We ran G0W0 from HSE06 with spin-orbit coupling on GeS in #63 and found that its inversion energy by G0W0 (negative if inverted) is 1.12 eV and its margin of the class by G0W0 is 1.12 eV.